Calculated properties

CuZnBi (110) surface (F-43m), film thickness 4.4 Å
functional: PBEsol
E_vac − EF: 3.43 eV